Task: estimate the r²SCAN result for the point defect Sb_Ca in orthorhombic CaCl2 [Pnnm] (doped with 12.5% antimony).
Answer: total magnetic moment per cell 1 μB and maximum local spin moment 0.396 μB

Q: What does GGA-PBE give for the point defect Mn_Cu in CuAgS [Pnma] (doped with 12.5% manganese)?
A: The total magnetic moment per cell is 4 μB and the maximum local spin moment is 3.653 μB.

Task: estimate the HSE06 result for the point defect V_As^× in In3AsSb2 [I-4m2] (30 atoms per supercell) (remark: doubtful).
Answer: total magnetic moment per cell 1 μB

Q: What does LDA give for the point defect V_B^× in BN [Cmc2_1] (biaxial ε∥ = +1% on (11-20), 32 atoms/cell)?
A: The total magnetic moment per cell is 2.969 μB and the maximum local spin moment is 0.341 μB.

Task: estimate the GGA-PBEsol result for the point defect Sn_Sb (site 3 of 4) in a sheet of Sb4S3SeTe2 (sublattice concentration 1/16) (remark: doubtful).
Answer: total magnetic moment per cell 0.977 μB

Q: What does GGA-PBE give for a neutral Zn-on-Ge antisite in Zn2SnGeO6 [R3] (40-atom cell)?
A: The total magnetic moment per cell is 1.997 μB and the maximum local spin moment is 0.144 μB.

Q: What does GGA-PBEsol give for the point defect Li_Zn in ZnMgCs2F6 [Fm-3m] (sublattice concentration 1/4)?
A: The total magnetic moment per cell is 1 μB and the maximum local spin moment is 0.062 μB.

Q: What does PBE+D3 give for the point defect Ge_Bi in cubic BiNa3 (sublattice concentration 1/8)?
A: The total magnetic moment per cell is 1.073 μB and the maximum local spin moment is 0.431 μB.

Task: estimate the RPBE result for the point defect V_Sc^× in AlScN2 [R-3m] (28 atoms per supercell).
Answer: total magnetic moment per cell 0.981 μB and maximum local spin moment 0.130 μB

Task: estimate the GGA-PBE result for a neutral Mg vacancy in MgZn2S3 [P3m1] (24-atom cell) (remark: doubtful).
Answer: total magnetic moment per cell 0.382 μB and maximum local spin moment 0.206 μB

Task: estimate the GGA-PBE result for the point defect V_P^× (site 2 of 4) in Al2GaP2As [P1] (24 atoms per supercell) (remark: doubtful: the moment doesn't fit the electron count, so bands are partly filled on this k-mesh).
Answer: total magnetic moment per cell 0.664 μB and maximum local spin moment 0.066 μB

Q: What does r²SCAN give for the point defect V_Mg^× in cubic Mg2Ge (24 atoms per supercell) (remark: doubtful)?
A: The total magnetic moment per cell is 0.290 μB and the maximum local spin moment is 0.025 μB.

Q: What does GGA-PBEsol give for the point defect V_Cr^× in HCrO2 [Pm] (32 atoms per supercell)?
A: The total magnetic moment per cell is 2.003 μB and the maximum local spin moment is 2.548 μB.

Q: What does revPBE give for the point defect O_F in AuKF4 [I4/mcm] (sublattice concentration 1/16)?
A: The total magnetic moment per cell is 1 μB and the maximum local spin moment is 0.813 μB.

Q: What does LDA give for the point defect As_Te in Cd3S2Te [P3m1] (ε_biaxial = -3%, strain plane (0001) in the ordered-cell basis, doping level 1/4) (remark: doubtful: the moment doesn't fit the electron count, so bands are partly filled on this k-mesh)?
A: The total magnetic moment per cell is 0.657 μB and the maximum local spin moment is 0.125 μB.

Task: estimate the GGA-PBE result for the point defect v_O^× (5-fold site) in V2MgO6 [C2/m] (27 atoms per supercell).
Answer: total magnetic moment per cell 2 μB

Q: What does PBE+D3(BJ) give for P substituting for S (site 3 of 3) in SnSSe [P3m1] (1 in 12)?
A: The total magnetic moment per cell is 1 μB and the maximum local spin moment is 0.163 μB.

Q: What does PBEsol+D3 give for the point defect Al_Si in orthorhombic SiSe2 (8.33% Al doping, +1% biaxial strain in the (100) plane) (remark: doubtful: the moment doesn't fit the electron count, so bands are partly filled on this k-mesh)?
A: The total magnetic moment per cell is 0.602 μB and the maximum local spin moment is 0.077 μB.

Task: estimate the PBE+D3(BJ) result for the point defect Al_Zn in ZnCdMg2O4 [P4mm] (sublattice concentration 1/4) (remark: doubtful).
Answer: total magnetic moment per cell 0.013 μB and maximum local spin moment 0.001 μB

Task: estimate the PBE+D3(BJ) result for the point defect Bi_Te (next to 3 W) in MoWSe2Te2 [P3m1] (sublattice concentration 1/8) (remark: doubtful).
Answer: total magnetic moment per cell 0.252 μB and maximum local spin moment 0.023 μB

Q: What does PBE0@PBE give for the point defect Ag_Si in SiO2 [P6_322] (sublattice concentration 1/12)?
A: The total magnetic moment per cell is 3 μB.

Q: What does LDA give for the point defect Sn_In in InSbNi2O6 [R3] (sublattice concentration 1/4) (remark: doubtful)?
A: The total magnetic moment per cell is 0.424 μB and the maximum local spin moment is 1.356 μB.

Task: estimate the PW91 result for the point defect Sn_Ga (site 2 of 2) in Ga2InScO6 [R3] (doped with 25% tin) (remark: doubtful).
Answer: total magnetic moment per cell 0.002 μB and maximum local spin moment 0.001 μB

Task: estimate the PBE+D3(BJ) result for the point defect I_Se (site 2 of 2) in epsilon-InSe [P-6m2] (sublattice concentration 1/16) (remark: doubtful: the moment doesn't fit the electron count, so bands are partly filled on this k-mesh).
Answer: total magnetic moment per cell 0.555 μB and maximum local spin moment 0.031 μB

Task: estimate the LAK result for the point defect Cl_i^× in Bi2LaO4Cl [P4/mmm] (32 atoms per supercell) (remark: doubtful).
Answer: total magnetic moment per cell 0.926 μB

Q: What does RPBE give for Bi substituting for Sn in SnGe2O6 [C2/c] (1 in 4)?
A: The total magnetic moment per cell is 1 μB and the maximum local spin moment is 0.205 μB.

Task: estimate the PBEsol+D3 result for the point defect Pb_Bi in BiBr3 [C2/m] (sublattice concentration 1/8).
Answer: total magnetic moment per cell 0.997 μB and maximum local spin moment 0.146 μB

Task: estimate the r2SCAN+D3(BJ) result for a neutral Si vacancy (site 1 of 3) in Si3Ge3N8 [Pm] (28-atom cell).
Answer: total magnetic moment per cell 4 μB and maximum local spin moment 0.750 μB

Task: estimate the PBE+D3(BJ) result for a neutral Cu vacancy in Cu2InGaO4 [P-3m1] (32-atom cell).
Answer: total magnetic moment per cell 1 μB and maximum local spin moment 0.139 μB

Task: estimate the PBEsol+D3 result for the point defect N_O (4-fold site) in SnSiO4 [P-42_1m] (doped with 12.5% nitrogen).
Answer: total magnetic moment per cell 1 μB and maximum local spin moment 0.803 μB

Task: estimate the optB88-vdW result for Hg substituting for Al (site 2 of 3) in InAl3O6 [R3] (1 in 12) (remark: doubtful: a missing or small moment may come from starting with too little spin, or none).
Answer: total magnetic moment per cell 0.000 μB and maximum local spin moment 0.000 μB

Q: What does PBE+D3(BJ) give for the point defect V_Mo^× in 2H-MoS2 (24 atoms per supercell) (remark: doubtful: the moment doesn't fit the electron count, so bands are partly filled on this k-mesh)?
A: The total magnetic moment per cell is 1.84 μB and the maximum local spin moment is 0.243 μB.